* diamond cubic silicon [Fd-3m], O in an interstitial position neighboring Li in an interstitial position, charge state +1, Cs symmetry: HSE06 at r²SCAN's lattice average O–Si bond length (2 bonds of the defect O, 64-site supercell, single k-point) 1.644 Å, Li–O bond length at the defect (64-site supercell, single k-point) 1.841 Å
* 4H-silicon carbide, C-site O neighboring Si-site Ge, 4H host, C1-symmetric defect of net charge 0: DFT-r2SCAN average O–Si bond length over 2 bonds to the defect O 1.674 Å, total spin magnetic moment 0 Bohr magnetons